We ran r2SCAN+rVV10 on monoclinic Hg5Se (C2/m) and found that its net magnetic moment μ is 0.00 μB/atom.